DFT results

Within PET-OMat-S (machine-learned potential), ordered Si0.25Ge0.75 [P-4m2] is found to have a volume of 23 Å³ per atom.
Within optB88-vdW, CuIr [C2/m] (remark: doubtful: it includes the strain energy of another functional's geometry) is found to have a formation energy per atom of 0.4 eV per atom.